DFT results

fluorite-type purple plague; r²SCAN + SOC (remark: not checked against measurements); ballistic conductance per area (across the (001) plane) 0.644 ×10¹⁵ S/m²; ballistic conductance per area (across the (110) plane) 0.654 ×10¹⁵ S/m²; ballistic conductance per area (across the (111) plane) 0.699 ×10¹⁵ S/m²; ballistic conductance per area (mean over all planes) 0.668 ×10¹⁵ S/m²